First-principles data

Crystal; System; Method; Remark; Result
CH₃CH₂CH₂CH₂(ads) → CH₃CH₂CHCH₂(ads) + H(ads) on the Ir(211) surface; -; harmonic transition-state theory on optB88-vdW//rev-vdW-DF2; the same calculation in rev-vdW-DF2 missed its lab check on barriers; "log10 of the forward rate constant in s⁻¹ (200 °C) 10.9; log10 of the forward rate constant in s⁻¹ (300 °C) 11.3; log10 of the forward rate constant in s⁻¹ (400 °C) 11.5; log10 of the backward rate constant in s⁻¹ (300 °C, per site at unit coverages) 3.8"
reaction Ni(EtCp)* → Ni* + (EtCp)* on Ni(111); -; harmonic transition-state theory on RPBE//rev-vdW-DF2; "the saddle has no imaginary mode on a rigid slab; DFT didn't follow the whole path"; "log10 of the forward rate constant in s⁻¹ (200 °C) -1.8; log10 of the forward rate constant in s⁻¹ (300 °C) 0.6; log10 of the forward rate constant in s⁻¹ (400 °C) 2.4; log10 of the backward rate constant in s⁻¹ (300 °C, per site at unit coverages) 8.0"
fragmentation of adsorbed CHC(CH)NCH into CHCCH and HCN adspecies on Si-terminated CoSi₂(111); -; harmonic transition-state theory on optB88-vdW//rev-vdW-DF2; the same calculation in rev-vdW-DF2 missed its lab check on barriers; "log10 of the forward rate constant in s⁻¹ (200 °C) 3.8; log10 of the forward rate constant in s⁻¹ (300 °C) 5.4; log10 of the forward rate constant in s⁻¹ (400 °C) 6.6; log10 of the backward rate constant in s⁻¹ (300 °C, per site at unit coverages) 6.0"
reaction Si2Cl6* → 2 SiCl3* on Si-terminated C49-TiSi2(021) (axes a < c < b); -; harmonic transition-state theory on RPBE//rev-vdW-DF2; "only an estimate, as no saddle converged; further bonds break past the saddle; the reactant is unbound in this method, so this means little"; "log10 of the forward rate constant in s⁻¹ (200 °C) -2.2; log10 of the forward rate constant in s⁻¹ (300 °C) 0.3; log10 of the forward rate constant in s⁻¹ (400 °C) 2.0"
reaction SiC* → C* + Si* on Al-terminated γ-TiAl(110); -; harmonic transition-state theory on optB88-vdW//rev-vdW-DF2; the same calculation in rev-vdW-DF2 missed its lab check on barriers; "log10 of the forward rate constant in s⁻¹ (200 °C) 5.8; log10 of the forward rate constant in s⁻¹ (300 °C) 7.0; log10 of the forward rate constant in s⁻¹ (400 °C) 7.9; log10 of the backward rate constant in s⁻¹ (300 °C, per site at unit coverages) 11.2"
Langmuir–Hinshelwood step HCOOH* + Cl* → HCOO* + HCl* on the (110) surface of Mo precovered with 5.3 Cl per nm²; slab cell with a surface area of 1.12 nm²; harmonic transition-state theory on r2SCAN+rVV10//rev-vdW-DF2; "the same calculation in rev-vdW-DF2 missed its lab check on clean surfaces' barriers; the layer rearranges into a higher form than its reference, and a lower one may exist; only an estimate, as no saddle converged"; "log10 of the forward rate constant in s⁻¹ (200 °C, per site at unit coverages) 4.1; log10 of the forward rate constant in s⁻¹ (300 °C, per site at unit coverages) 5.7; log10 of the forward rate constant in s⁻¹ (400 °C, per site at unit coverages) 6.8"
the reaction CH3CH(CH2)NC(CH3)N* → CH3C(N)NCH(CH2)CH2* + H* on Al/Co-terminated CoAl(110); -; harmonic transition-state theory on r2SCAN+rVV10//rev-vdW-DF2; "the same calculation in rev-vdW-DF2 missed its lab check on barriers; the slab's lower magnetic state isn't used"; "log10 of the forward rate constant in s⁻¹ (200 °C) 4.0; log10 of the forward rate constant in s⁻¹ (300 °C) 5.6; log10 of the forward rate constant in s⁻¹ (400 °C) 6.7; log10 of the backward rate constant in s⁻¹ (300 °C, per site at unit coverages) 3.0"
decomposition of adsorbed CHC(C)C to adsorbed CHCC and adsorbed atomic carbon on the Ru(101̄5) surface; -; harmonic transition-state theory on r2SCAN+rVV10//rev-vdW-DF2; the same calculation in rev-vdW-DF2 missed its lab check on barriers; "log10 of the forward rate constant in s⁻¹ (200 °C) 6.5; log10 of the forward rate constant in s⁻¹ (300 °C) 7.8; log10 of the forward rate constant in s⁻¹ (400 °C) 8.6; log10 of the backward rate constant in s⁻¹ (300 °C, per site at unit coverages) -4.2"